Calculations on N penetration into Mo(111) (most weakly bound N adatom at a coverage of 9.7 atoms/nm² (5 per cell), the rest remaining adsorbed, from its most stable surface site to its most stable subsurface site within 2.15 Å of the surface) with RPBE on rescaled rev-vdW-DF2 geometries (remark: not checked against measurements; the layer reconstructs the surface, and other reconstructions may be lower; a whole plane shifted sideways, so it may depend on the slab's size; the saddle leads to a state with another adatom moved) yield an overall activation barrier E$_{a}$ (not ZPE-corrected) of 2.21 eV. With r²SCAN molecular dynamics, we obtain for the recoil ejection of HfBr from the surface of hydroxylated monoclinic HfO2(001), with 7.6 bridging OH per nm², then modified (OH replaced by Br: 0.9 per nm²) (1.06 nm² cell, 0 K, one simulation of a 17.0 eV kick along the outward normal to the whole HfBr unit, which is anchored by 6 Hf-O bonds and whose Hf sits 2.44 Å below the top atom) (remark: may be off, as the trajectory didn't conserve energy well) a rise in potential energy 149.56 fs into the simulation of 10.54 eV, a rise in potential energy 190.7 fs into the simulation of 11.27 eV, a rise in potential energy 233.14 fs into the simulation of 11.00 eV and a rise in potential energy 281.46 fs into the simulation of 11.66 eV. Calculations on the band of the rock of CH3 bonded to N (the 2nd highest in wavenumber of 3 such; 4 modes per cell) at the reacting site after the step Hf(NMe2)4 → Hf(NMe2)3* + NMe2* on bare aluminum (111) substrate (simulation cell of 1.1 nm²) with r²SCAN+rVV10 (remark: not checked against measurements; the product may have lower forms) yield an IR intensity per cell with the field normal to the surface of 6.2 km/mol. Calculations on the water-solvated [Sb(H$_{3}$SiO$_{4}$)$_{2}$(OH)(H$_{2}$O)] complex (seesaw, singlet, ligand bound by 2 O, protonated at O ×6; ligand, in any protonation state: silicate) with B3LYP-D4/C-PCM with 12 explicit outer waters yield an avg. d(Sb–O_ligand) of 2.018 Å, a mean Sb–O(hydroxo) distance of 2.041 Å, a mean Sb–O(water) bond distance of 2.700 Å, a no. of H-bonds donated to outer H₂O of 6 and a no. of H-bonds accepted from outer H₂O of 5. With TASK on r²SCAN geometries, we obtain for BAs (F-43m) with Zn on 3.12% of the B sites (1.1×10²¹ cm⁻³) (periodic array of neutral dopants, at the undoped r2SCAN lattice, no spin-orbit coupling) (remark: not checked against measurements) a Fermi velocity relative to that of the undoped band, corrected for supercell zone folding of 0.95, a spectral weight of the band crossing E$_{F}$ after unfolding of 77 %, a Zn character of the band at the Fermi surface of 6.6 % and a wavefunction weight of the undoped band on the replaced atom at k$_{F}$ of 1.3 %. With r2SCAN meta-GGA, we obtain for a free-standing [110] NW (diameter 0.46 nm) of Al2 Sc1 (Fd$\bar{3}$m) (5-atom Al$_{3}$Sc$_{2}$ repeat unit) (remark: magnetic here, unlike the bulk, perhaps spuriously; a lower magnetic state may have been missed) a largest local magnetic moment on any atom of 0.39 Bohr magnetons, a min. on-site moment μ$_{min}$ (negative if antiparallel to μ$_{max}$) of -0.09 Bohr magnetons and a sum of local magnetic moments per 5-atom cell of 0.34 Bohr magnetons. Calculations on the Co-substituted Σ5 (210)[001] STGB (Al site) of CsCl-type RuAl (areal solute density 0.84 atoms/nm²) with r2SCAN meta-GGA yield a nearest-neighbour Co–Ru spacing (minimum) of 2.54 Å, a nearest-neighbour Co–Al spacing (minimum) of 2.73 Å and a Δδ$_{n}$ (normal expansion, relative to clean GB) of 0.00 Å. Calculations on the V$_{N}$-Sn$_{Ga}$ associate in wurtzite gallium nitride (charge +1, spin 1/2, about C1 symmetry, nucleus: Ga with 3 N at 1.92 to 1.94 Å, 3.4 Å from the atom with the most spin) with r²SCAN on HSE06 geometries yield a ⁶⁹Ga quadrupole coupling constant of 48.4 MHz and a net unpaired spin inside the atomic Voronoi polyhedron of 0.127 electrons. Calculations on Ge$_{i}$ diffusion in Mo$_{2}$C (dimolybdenum carbide) (Pbcn) (setting with a shortest and b longest) with optB86b-vdW on r²SCAN geometries (remark: not checked against measurements) yield an activation energy for migration in the [001] direction of 1.04 eV, a 3D migration barrier of 2.07 eV and a solution energy at the highest saddle point, relative to bulk Ge of 5.75 eV. Calculations on Ru on In's site in bixbyite In2O3 (Ia-3) (charge +1, spin 1, on the In site with 6 O at a mean 2.18 Å, about Ci symmetry, nucleus: In with 6 O at 2.12 to 2.30 Å, 3.34 Å from the atom with the most spin, mean of 2 alike) with HSE06 hybrid DFT (remark: the isotropic part lacks core polarization) yield a smallest-magnitude principal component of the indium-115 hyperfine interaction of 66.8 MHz, a ¹¹⁵In A-tensor principal component (middle in magnitude) of 67.5 MHz and a ¹¹⁵In hyperfine A-tensor eigenvalue with the largest absolute value of 76.6 MHz. Calculations on Cr on La's site in hexagonal La2O3 (P-3m1) (charge -2, spin 5/2, about C1 symmetry, nucleus: La with 7 O at 2.39 to 2.76 Å, 5.4 Å from the atom with the most spin) with PBEsol on HSE06 geometries (remark: hardly checked against measurements for such a metal; this charge is never the stable one; the ground state is unsure; the isotropic part lacks core polarization) yield a ¹³⁹La isotropic hyperfine coupling constant of 3.28 MHz and an anisotropic ¹³⁹La hyperfine coupling constant b (A∥ = a + 2b) of 0.29 MHz. Calculations on a Nb$_{Al}$ center in Al3 As4 In1 (P$\bar{4}$3m) (ordered phase of the alloy) with r2SCAN meta-GGA yield a nearest-neighbour Nb–As distance, charge state -1 of 2.59 Å and an off-center distance of the Nb dopant, charge state -1 of 0.02 Å. With r²SCAN ΔSCF, we obtain for the V$_{P}$-Zn$_{Ga}$ associate in cubic gallium phosphide (charge 0, atom: P with 1 Zn at 2.29 Å and 3 Ga at 2.34 to 2.36 Å, 2.3 Å from the defect) (remark: such values missed their lab check, which had only other elements; one k-point can split like atoms by about 0.3 eV) a ΔBE(P 2p) vs. defect-free bulk of -0.26 eV, an initial-state contribution to the P 2p core-level shift relative to the perfect crystal of -0.29 eV and a final-state relaxation contribution to the P 2p BE shift from the perfect-lattice value of 0.03 eV. Calculations on an arsenic vacancy with O added, close to the interface between Al$_{2}$O$_{3}$ and As-terminated GaAs(001) (in the GaAs, 0.7 Å away from interface 1 with Al$_{2}$O$_{3}$, top (001) face, arsenic termination) with TASK (remark: one site in one model; the same calculation in HSE06 missed its lab check) yield a thermodynamic charge-state transition energy (+1/-1) from the valence band top of GaAs of 0.38 eV. Calculations on an O vacancy with added NH near the interface of SiO2 on the polar faces of GaN (0.7 Å into the amorphous SiO2 from interface 1, the Ga face, (0001), of GaN against SiO2) with r2SCAN meta-GGA (remark: one site in one model; one charge is only metastable; the same calculation in HSE06 missed its lab check) yield a thermodynamic charge-state transition energy (+2/+1) from the valence band top of GaN of -0.72 eV and a thermodynamic charge-state transition energy (+1/0) from the valence band top of GaN of -0.30 eV. Calculations on InAs (indium arsenide) (F$\bar{4}$3m) (under uniaxial compression along [110], all other stress components relaxed) with r2SCAN meta-GGA yield an interatomic distance of the most elongated In-As neighbor pair at 0% strain in compression of 2.646 Å, an interatomic distance of the most elongated In-As neighbor pair at 0.8% strain in compression of 2.645 Å, an interatomic distance of the most elongated In-As neighbor pair at 2% strain in compression of 2.644 Å, an interatomic distance of the most elongated In-As neighbor pair at 4% strain in compression of 2.641 Å, an interatomic distance of the most elongated In-As neighbor pair at 6% strain in compression of 2.638 Å and an interatomic distance of the most elongated In-As neighbor pair at 8% strain in compression of 2.634 Å. Calculations on the Ir(211) surface step H$_{2}$O(a) → OH(a) + H(a) (1.6 MeCp/nm² preadsorbed) (A = 1.82 nm²) with r²SCAN+rVV10//rev-vdW-DF2 (remark: the same calculation in rev-vdW-DF2 missed its lab check on clean surfaces' barriers; the clean surface's cell may differ in width) yield a transition-state energy relative to that on the clean surface, both referenced to the gas phase of 0.02 eV. Calculations on the reaction cyclo[CCCHCHCHCH]* → CCHCHCHCHC* on Si-terminated Mo5Si3(110) with rev-vdW-DF2 (remark: this method missed its lab check) yield a forward activation barrier from the adsorbed reactant of 1.52 eV. With r2SCAN meta-GGA, we obtain for (V_N + F) near the interface of polar-oriented GaN with overlying Si$_{3}$N$_{4}$ (amorphous Si$_{3}$N$_{4}$ on GaN(0001) (Ga face), interface no. 1, 5.1 Å from the interface into the Si$_{3}$N$_{4}$) (remark: one site in one model; includes a wider rearrangement of the stack; its rebonding leaves an atom further out short of a bond; not checked against measurements) a binding energy relative to an isolated F atom (positive if bound) with the Fermi level at the valence band maximum of GaN of 4.51 eV. Calculations on the Co$_{i}$-Zn$_{Si}$ associate in diamond cubic silicon (Fd$\bar{3}$m) (charge 0, spin 1/2, about Cs symmetry, nucleus: Si with 3 Si at 2.33 to 2.37 Å, 1 Zn at 2.44 Å and 1 Co at 2.64 Å, 2.64 Å from the atom with the most spin, mean of 2 alike) with HSE06 hybrid DFT (remark: the ground state is unsure; may be spin-contaminated) yield a net unpaired spin inside the atomic Voronoi polyhedron of -0.038 electrons, a l = 0 projected spin population in the atom's PAW sphere of 0.002 electrons and a p contribution to the site's PAW-sphere spin magnetisation of -0.018 electrons. With PBEsol on r²SCAN geometries, we obtain for Y on Sc's site in ScAl (Pm-3m) (remark: not checked against measurements) a solution energy of Y relative to bulk Y and bulk Sc of 0.23 eV. With rev-vdW-DF2, we obtain for an ordered monolayer of the amine C12H27N (R-NH2 → RNH2*, R = dodecyl) on pristine ZrN(100) (4.77 molecules/nm², 1 per cell) (remark: this kind of calculation missed its lab check) a monolayer height, measured from the uncoated surface's highest atom to the molecules' highest atom with H omitted of 15.9 Å. With PBE0-D3(BJ)//ωB97X-D3(BJ), we obtain for the product complex of the gas-phase oxygen transfer MoBr4 + N2O → MoOBr4 + N2 (triplet) (remark: not checked against measurements) a relative enthalpy ΔH at 298 K (isolated reactants taken as zero) of -187.8 kJ/mol. Calculations on a t-Hf$_{0.5}$Zr$_{0.5}$O$_{2}$ (100) slab in vacuum (P42/nmc, 8 cation layers) (Miller indices referred to a 3.6 × 3.6 × 5.2 Å cell, alternating Hf and Zr planes, 1 O each replaced by 2 F per surface per 37 Å² cell) with LDA on r²SCAN+rVV10 geometries (remark: not checked against measurements; the bare film is only metastable; it may have no barrier to the lower form; only metastable) yield a ΔE per O → 2 F exchange vs. the bare slab (HF in, H$_{2}$O out, negative if favorable) of -3.288 eV. With RPBE//r²SCAN+rVV10, we obtain for the ligand transfer O* + TaF5 → O-TaF4* + F*, which hands F to a top Si atom (originally bonded to 4 O) on amorphous SiO$_{2}$ containing 1.4 free OH per nm² (cell area 1.45 nm²) (remark: not checked against measurements; one patch of a glass that a learned potential made; the site is in a strained three-membered ring; the surface is metastable, as it has a lower form) an adsorption energy of the unreacted molecule (negative = exothermic) of -0.19 eV and a minimum ΔE$_{rxn}$ over the sites sampled (separated reactants → product) of -1.23 eV. Calculations on Cu(acac)2 adsorbed on Al-terminated θ-CuAl2(001) precovered with 2.7 CH3CH(CH2)CH3 per nm² (1.83 nm² cell, acac: acetylacetonate) with rev-vdW-DF2 (remark: this method missed its lab check on clean surfaces; the surface itself rearranges; the layer rearranges into a higher form than its reference, and a lower one may exist; it may split as it lands; the search may have missed a lower arrangement of the layer; the clean surface was searched harder than the layer) yield an E$_{ads}$ − E$_{ads}$(clean surface), positive if weaker of 0.22 eV. With ωB97M-V//ωB97X-D3(BJ), we obtain for the insertion reaction TiI4 + SiF2 → Ti(SiF2I)I3 in the gas phase (remark: this method missed its lab check on transition metals' reaction enthalpies) a ΔH$_{rxn}$ at 298 K of -60.2 kJ/mol, a reaction free energy ΔG at 100 °C and 1 bar of -1.7 kJ/mol, a reaction free energy ΔG at 200 °C and 1 bar of 14.7 kJ/mol, a reaction free energy ΔG at 300 °C and 1 bar of 31.1 kJ/mol and a reaction free energy ΔG at 400 °C and 1 bar of 47.4 kJ/mol. With DLPNO-CCSD(T)/CBS//B3LYP-D4 plus ωB97M-V/SMD solvation, we obtain for the reaction in which H$_{2}$O$_{2}$ oxidizes the Si-Si bond of the silicon model cluster Si(SiH$_{3}$)F$_{2}$-SiH$_{3}$ in water (without additional explicit water molecules, one-step (concerted) oxidation, etchant at 1 M) (remark: this method missed its lab check; a closed shell was kept, though an open one is lower) a ΔG‡(25 °C, largest rise from reactants or any earlier minimum) of 115.6 kJ/mol and a per-bond log10 TST rate (rate in s⁻¹) for 1 M etchant at T = 25 °C of -7.5. Calculations on a Pt$_{Al}$ center in alpha-aluminum oxide (spin-polarized, total moment 1 μB at charge state +2 and 0 μB at charge state +1) with HISS (remark: such barriers missed their lab check, and real ones can be far lower) yield a height of the crossing point above the initial-state minimum in the configuration coordinate diagram, hole capture at q = +1 of 0.11 eV and a Marcus-theory energy barrier to hole capture, initial charge +1 of 0.12 eV. With rev-vdW-DF2, we obtain for the band of the in-plane vibration of H bonded to three Rh (the lower in wavenumber of 2 such; one mode per cell) at the reacting site before the step Cl* + H* → HCl (earlier: HCl dissociates at a bond to H) on bare rhodium (111) substrate (simulation cell of 1.0 nm²) (remark: not checked against measurements) an IR intensity per cell with the field normal to the surface of 0.0 km/mol. With r²SCAN+rVV10, we obtain for the etch step (*NH)(*O)Si(OH)2 + H2O(g) → (*NH)Si(OH)3 + *OH (H2O breaking the Si-O back bond; once the site has reacted with 1 H2O) on a-Si$_{2}$N$_{2}$O (1.7 NH$_{2}$ nm⁻², 3.4 OH nm⁻², 3.4 NH nm⁻²) (Si site with initial Si-O bond lengths of 1.62, 1.63 and 1.66 Å and Si-N of 1.71 Å, cleavage of the 1.66 Å bond, 1.18 nm² surface cell) (remark: its edge-sharing tetrahedra may be unusually reactive; one patch of a glass that a learned potential made; one site of one small amorphous model; the surface is metastable, as it has a lower form) a shift in the cell's outward dipole moment in the adsorbed-product state, referenced to the surface before the step of 0.01 e Å. Calculations on thermal ALD of Ni on Ni(111) from Ni(Me-amd)2, then CH3CH(CH3)OH (doses: 10 Pa for 2 s then 100 Pa for 10 s, with 5 s purges, Me-amd: N,N'-dimethylacetamidinate) with a mean-field microkinetic model on optB88-vdW//rev-vdW-DF2 (worse than guessing on published processes) (remark: this model missed its lab check; the model has no sink for the precursor's carbon, so any that stays limits growth; no growth of Ni, with solid C favoured; that may be false, as this functional puts deposition too far uphill) yield a net GPC (Ni, 100 °C) of 0.00 atoms/nm², a net GPC (Ni, 200 °C) of 0.00 atoms/nm², a net GPC (Ni, 300 °C) of 0.00 atoms/nm² and a net GPC (Ni, 400 °C) of 0.011 atoms/nm².